Computed values

Task: estimate the r²SCAN+rVV10 with independent particles and HSE06's gap, at 420 nm result for LaDyO2Cl2 (space group P4/nmm) (gap: HSE06, wavelength: 420, thickness: 500) (remark: 4f levels left out).
Answer: refractive index n at 420 nm (below the direct band gap) 2.04 and Δn at 420 nm (for hν < direct Eg) 0.030